rhombohedral carbon dioxide in R-3c
functional: an optimally tuned hybrid (PBE-based)
theoretical difference between the minimum direct gap and the fundamental gap with the optimally tuned hybrid functional: 0.11 eV
tuned short-range exact-exchange admixture: 47.4 %
spread Ω of the Wannier function used in the optimal tuning: 2.08 Å²

triclinic CdGe2O5 in P-1
functional: an optimally tuned hybrid (PBE-based, with a spin-orbit correction)
theoretical difference between the minimum direct gap and the fundamental gap with the optimally tuned hybrid functional: 0.15 eV

monoclinic Cu2HgSiSeS3 in Cm
functional: an optimally tuned hybrid (PBE-based, with a spin-orbit correction)
theoretical difference between the minimum direct gap and the fundamental gap with the optimally tuned hybrid functional: 0.00 eV

tetragonal Ag2InGaSe4 in I-4
functional: an optimally tuned hybrid (PBE-based, with a spin-orbit correction)
theoretical difference between the minimum direct gap and the fundamental gap with the optimally tuned hybrid functional: 0.00 eV